Computed values

| Compound | Symmetry | System | Functional | Remark | Seebeck coefficient S at T = 900 K and doping concentration 1e+18 cm⁻³ [uV/K] | Seebeck coefficient S at T = 900 K and doping concentration 1e+19 cm⁻³ [uV/K] | Seebeck coefficient S at T = 900 K and doping concentration 1e+20 cm⁻³ [uV/K] | Seebeck coefficient S at T = 900 K and doping concentration 1e+21 cm⁻³ [uV/K] |
|---|---|---|---|---|---|---|---|---|
| C₄Mg₃O₁₂Sn | R32 | p-type conduction | r2SCAN with spin–orbit coupling | The holes are so heavy that they may hop rather than move in bands, which the calculation assumes | 817 | 618 | 419 | 217 |
| Cu2ZrTeSe2 | C2/m | electrons | HSE06 with spin–orbit coupling | - | 60 | -336 | -230 | -64 |